## NbCoGa2 [P4/mmm], -3% uniaxial strain along [100]
AM05 results
average DOS within approximately ±0.2 eV of the Fermi level: 0.544 states/eV per atom
average vF: 3.702 10⁵ m/s
spin polarization P close to the Fermi level: 12.98 %
maximum site-projected spin moment: 0.313 μB

## CaCuRuGe₂ [I-4m2]
optB86b-vdW results
average DOS within approximately ±0.2 eV of the Fermi level: 0.592 states/eV per atom

## Zr4CN3 [P2/m]
N12 results
average DOS within approximately ±0.2 eV of the Fermi level: 0.290 states/eV per atom

## Ti₂CdN [Cmcm]
r2SCAN+rVV10 results
average DOS within approximately ±0.2 eV of the Fermi level: 0.624 states/eV per atom

## γ-MoC [P-6m2], +3% biaxial strain in the (10-10) plane
LDA results
average DOS within approximately ±0.2 eV of the Fermi level: 0.222 states/eV per atom
average vF: 5.282 10⁵ m/s
strain energy: 45.30 meV atom⁻¹
avg. in-plane stress (+ = tension): 23.16 GPa

## Pt2CuAl [P4/mmm]
LDA results
average DOS within approximately ±0.2 eV of the Fermi level: 0.190 states/eV per atom
average vF: 6.234 10⁵ m/s

## LaGa2Ge2 [P-3m1]
optB88-vdW results
average DOS within approximately ±0.2 eV of the Fermi level: 0.373 states/eV per atom

## Hg₃WN₄ [I-42m]
PBEsol results
average DOS within approximately ±0.2 eV of the Fermi level: 0.144 states/eV per atom

## HfCuGe [P63mc], on the lattice of HfCuSn
mBEEF results
average DOS within approximately ±0.2 eV of the Fermi level: 0.349 states/eV per atom

## γ-TiCu, (100) in-plane biaxial strain of +2.4%
LDA results
average DOS within approximately ±0.2 eV of the Fermi level: 0.585 states/eV per atom
average vF: 4.148 10⁵ m/s
strain energy: 8.844 meV atom⁻¹
avg. in-plane stress (+ = tension): 4.546 GPa

## WMnNiAl [F-43m], +4.5% shear, axes [001] and [110]
rMS-RPBEl results
average DOS within approximately ±0.2 eV of the Fermi level: 1.051 states/eV per atom
average vF: 2.706 10⁵ m/s
strain energy: 10.66 meV atom⁻¹
shear component of the stress tensor: 5.856 GPa

## Hf₂Au₃Zn [P4mm]
AM05 results
average DOS within approximately ±0.2 eV of the Fermi level: 0.733 states/eV per atom

## Co₂CrTe₄ [P-42m]
BEEF-vdW results
remark: not the ground state; doubtful
average DOS within approximately ±0.2 eV of the Fermi level: 0.802 states/eV per atom
spin polarization P close to the Fermi level: 38.65 %
arithmetic mean of the Voigt and Reuss shear moduli: 6.58 GPa
E_Hill: 17.02 GPa
C11: 38.15 GPa
C12: 1.83 GPa

## Al2B3As3Sb2 [Imm2], at 8 GPa
LDA results
average DOS within approximately ±0.2 eV of the Fermi level: 0.189 states/eV per atom

## SrRu₂SiP [I4mm]
mBEEF results
average DOS within approximately ±0.2 eV of the Fermi level: 0.431 states/eV per atom

## HfTiCN [I4₁md], keeping the HfZrCN lattice
PBEsol results
average DOS within approximately ±0.2 eV of the Fermi level: 0.337 states/eV per atom

## MgScPtCu [F-43m]
rSCAN results
average DOS within approximately ±0.2 eV of the Fermi level: 0.547 states/eV per atom
average vF: 6.361 10⁵ m/s

## PtTa2S3Se3 [P3m1]
HSE06 results
average DOS within approximately ±0.2 eV of the Fermi level: 0.313 states/eV per atom

## Zr2NiAl [Pmm2]
HISS results
average DOS within approximately ±0.2 eV of the Fermi level: 0.572 states/eV per atom
average vF: 3.145 10⁵ m/s

## In₅Sn [Cmmm]
r2SCAN+SOC results
average DOS within approximately ±0.2 eV of the Fermi level: 0.448 states/eV per atom

## WRu₂Ni [P4/mmm], uniaxial [001] strain of +2%, laterally clamped
HSE06 results
average DOS within approximately ±0.2 eV of the Fermi level: 0.344 states/eV per atom
average vF: 7.063 10⁵ m/s
strain energy: 7.639 meV atom⁻¹
applied uniaxial stress (σ > 0 for tension): 9.141 GPa

## SrCuSn [P6₃/mmc], keeping the SrCuGe lattice
HSE06 results
average DOS within approximately ±0.2 eV of the Fermi level: 0.371 states/eV per atom

## ScPdCdZn [F-43m], keeping the ScPdAuZn lattice
mBEEF results
average DOS within approximately ±0.2 eV of the Fermi level: 0.508 states/eV per atom
average vF: 6.008 10⁵ m/s

## Pt₃Pd [Cmmm], keeping the Pt₃Cu lattice
rSCAN results
average DOS within approximately ±0.2 eV of the Fermi level: 1.683 states/eV per atom
average vF: 3.468 10⁵ m/s

## W₂MoSnC₄ [P3m1]
HSE06 results
average DOS within approximately ±0.2 eV of the Fermi level: 0.245 states/eV per atom

## D022 HfAl3 [I4/mmm]
OFR2 results
average DOS within approximately ±0.2 eV of the Fermi level: 0.316 states/eV per atom
average vF: 6.521 10⁵ m/s

## Ti2Se3 [R-3c], +0.5% biaxial strain in the (0001) plane
BLYP results
average DOS within approximately ±0.2 eV of the Fermi level: 0.746 states/eV per atom

## NiAg₂Zn₃ [P4/mmm]
r2SCAN+SOC results
average DOS within approximately ±0.2 eV of the Fermi level: 0.366 states/eV per atom

## WRh4 [I4/m]
WC results
average DOS within approximately ±0.2 eV of the Fermi level: 1.202 states/eV per atom

## CrB-type YGe [Cmcm], -3.6% uniaxial strain along [100], other dimensions held
r2SCAN results
average DOS within approximately ±0.2 eV of the Fermi level: 0.485 states/eV per atom
average vF: 4.705 10⁵ m/s
applied uniaxial stress (σ > 0 for tension): -6.403 GPa

## tetragonal YSi₂, (001) in-plane biaxial strain of +1.5%
PBEsol results
average DOS within approximately ±0.2 eV of the Fermi level: 0.448 states/eV per atom
strain energy: 2.079 meV atom⁻¹
avg. in-plane stress (+ = tension): 1.317 GPa

## Mn₃Rh [Pm-3m], +2.25% biaxial (001) strain at constant perpendicular cell length
PBEsol results
remark: doubtful
average DOS within approximately ±0.2 eV of the Fermi level: 0.870 states/eV per atom
average vF: 3.705 10⁵ m/s
spin polarization P close to the Fermi level: -17.49 %
maximum site-projected spin moment: 2.426 μB
strain energy: -102.2 meV atom⁻¹
avg. in-plane stress (+ = tension): -0.509 GPa
expt.: unstrained Mn3Rh (phase not stated): ordered moment = 3.6 μB (for Mn, 77 K, neutron diffraction)